DFT results

At the r2SCAN+D3(BJ) level, Hf₅N₄(100) surface in #87 (14.2 Å slab) shows a work function of 2.79 eV. According to HSE12s, MnAuZn₂(100) surface in #119 (4.0 Å slab) has a work function of 4.02 eV. According to PBEsol, La₃Mn₂N₅(100) surface in #71 (3.6 Å slab) (remark: not the ground state) has a work function of 1.93 eV. According to LDA, YSc₂N(112̄0) surface in #166 (8.1 Å slab) has a work function of 2.44 eV. According to PBEsol, ordered Hf₀.₆Zr₀.₄C(110) surface in #139 (4.6 Å slab) has a work function of 3.14 eV. At the PBEsol level, HfGaAl(001) surface in #129 (14.0 Å slab) shows a work function of 4.24 eV. At the r2SCAN+rVV10 level, MoNi₂(101̄1) surface in #191 (10.2 Å slab) shows a work function of 4.90 eV. At the r²SCAN level, TiMn₂Sb(110) surface in #225 (6.4 Å slab) (remark: doubtful) shows a work function of 4.15 eV. At the PBEsol level, the (10-10) surface of NbCu2 in P63/mmc (4.2 Å film) shows a work function of 4.07 eV. According to PBEsol, the (100) surface of Ca4YSe5 in I4/mmm (8.2 Å film) has a work function of 2.70 eV. According to r²SCAN, YAg₈(110) surface in #139 (18.6 Å slab) has a work function of 4.15 eV. According to HSE06, the (100) surface of Ti6C2N in P42/mnm (9.9 Å film) has a work function of 2.89 eV. At the r²SCAN level, Sc₅Au₄In(101) surface in #123 (9.9 Å slab) shows a work function of 3.76 eV. At the BEEF-vdW level, a (110) slab of Ti₂NbCo (thickness t ≈ 8 Å (ordered-cell indices), Ni substitution at the outermost Co sites) shows a work function of 4.29 eV. At the HSE06 level, SrIr₂SnSb(100) surface in #129 (4.4 Å slab) shows a work function of 3.72 eV. At the r2SCAN+SOC level, Sc₅SnTe₅(100) surface in #12 (12.2 Å slab) shows a work function of 3.88 eV. According to LDA, Ti₂Si(101̄0) surface in #194 (15.2 Å slab) has a work function of 4.29 eV. According to BEEF-vdW, MgY₃N(101̄0) surface in #167 (3.9 Å slab) has a work function of 2.98 eV. At the PBEsol level, the (0001) facet of gold (Au) in #166 (7.1 Å slab) shows a work function of 5.26 eV. In the lab, Au (Fm-3m) shows a work function of 5.3 eV. At the HSE06 level, the (010) surface of NbPtGe in Pnma (5.9 Å film) shows a work function of 4.49 eV. At the r²SCAN level, a (112̄0) slab of In₃Te₂ (ca. 9 Å thick, outermost indium exchanged for aluminum) shows a work function of 4.24 eV. According to r2SCAN+SOC, HfCu₂In(110) surface in #225 (6.7 Å slab) has a work function of 4.60 eV. At the HSE06 level, the (110) surface of MgTaRh2 in P4/mmm (6.4 Å film) shows a work function of 4.47 eV. According to HSE12s, the (001) facet of polonium (Po) in #221 (9.9 Å slab) has a work function of 4.38 eV. According to HSE06, the (010) surface of YWO4 in C2/c (5.5 Å film) (remark: doubtful: the cell's symmetry or starting geometry may have kept it from a lower structure) has a work function of 3.52 eV. At the HLE17 level, HfCu₂Si₂(100) surface in #139 (5.5 Å slab) shows a work function of 5.08 eV. At the r²SCAN level, Ti₂NbSb(110) surface in #123 (7.3 Å slab) shows a work function of 4.21 eV. At the MVS level, Ta₃V(110) surface in #225 (4.5 Å slab) shows a work function of 4.72 eV. At the PBEsol level, ordered Sr₀.₅Ca₂.₅Mg₂(110) surface in #123 (5.6 Å slab) shows a work function of 2.87 eV. At the LDA level, FePt₂Ni₆(100) surface in #12 (7.7 Å slab) shows a work function of 4.69 eV. At the PBEsol level, a neutral S vacancy (next to 2 Mo and 1 Ti) in a sheet of TiMoReS6 (27-atom cell) (remark: doubtful) shows a work function of 5.46 eV. According to r2SCAN+SOC, Pt₂Ag₃(110) surface in #84 (8.9 Å slab) has a work function of 4.69 eV.